Computed values

formula; space group; case; method; remark; result
MnSe₈Ti₄; I4̄m2; -; vdW-DF2; -; "N(E) within ~0.4 eV of E_F 0.614 states/eV per atom; spin polarization near E_F 50.46 %; maximum spin magnetic moment on a single atom 4.244 Bohr magnetons"
Hf2Au2In; P42/mnm; -; r2SCAN+rVV10+SOC; -; N(E) within ~0.4 eV of E_F 0.498 states/eV per atom
Al₈Cu₄La; Immm; neutral Alᵢ defect, 26-atom simulation cell; PBEsol; -; N(E) within ~0.4 eV of E_F 0.360 states/eV per atom
GdNiO₃; R3̄c; -; HSE06; doubtful; N(E) within ~0.4 eV of E_F 0.079 states/eV per atom
B₆Hf₂Nb; P6/mmm; -; HSE06; -; N(E) within ~0.4 eV of E_F 0.174 states/eV per atom
Cu₂P₃Y₂; P1̄; neutral P_Cu defect (site 2 of 2), 28-atom simulation cell; PBEsol; -; N(E) within ~0.4 eV of E_F 0.251 states/eV per atom
Al₄NiRu₃; Pmmm; Ag_Ni defect, 1/4 substitution; r2SCAN+SOC; -; N(E) within ~0.4 eV of E_F 0.444 states/eV per atom
RuIrO4; Cmmm; neutral C interstitial, 24-atom cell; r2SCAN; -; N(E) within ~0.4 eV of E_F 0.419 states/eV per atom